Ga₂CuLi₄ in R3̄m, no. 166 by r2SCAN, quasi-harmonic to first order → direction-averaged linear expansion coefficient αL(300 K) computed with the r2SCAN functional 27.8 10⁻⁶/K, average Grüneisen parameter at room temperature (r2SCAN) 1.41, thermal pressure coefficient αK_T at room temperature calculated with r²SCAN 3.62 MPa/K